Simulation summary

Crystal & Symmetry & Functional & Result \\
\hline
BiAlNi$_{2}$Hf$_{2}$ & I$\bar{4}$2d & DFT-r2SCAN & quadrupole coupling size (Ni) 19.5 MHz; highest NQR line (Ni) 11.1 MHz; field gradient Vzz (Al) -0.51 ×10²¹ V/m²; field gradient's asymmetry (Al) 0.00; quadrupole coupling size (Al) 1.82 MHz; highest NQR line (Al) 0.546 MHz \\
ScAsSe & Pnma & DFT-r2SCAN & quadrupole coupling size (As) 189 MHz; highest NQR line (As) 95.4 MHz; field gradient Vzz (Se) -3.34 ×10²¹ V/m²; field gradient's asymmetry (Se) 0.88 \\
Ga$_{3}$Cu$_{2}$Eu & P6/mmm & DFT-r2SCAN & quadrupole coupling size (Cu) 3.03 MHz; highest NQR line (Cu) 1.52 MHz; field gradient Vzz (Ga) -4.51 ×10²¹ V/m²; field gradient's asymmetry (Ga) 0.46; quadrupole coupling size (Ga) 18.7 MHz; highest NQR line (Ga) 9.65 MHz \\
Cu$_{2}$CaS$_{2}$ & I4$_{1}$/amd & DFT-r2SCAN & quadrupole coupling size (Cu) 54.9 MHz; highest NQR line (Cu) 27.5 MHz; field gradient Vzz (S) -3.36 ×10²¹ V/m²; field gradient's asymmetry (S) 0.41; quadrupole coupling size (S) 5.63 MHz; highest NQR line (S) 2.89 MHz \\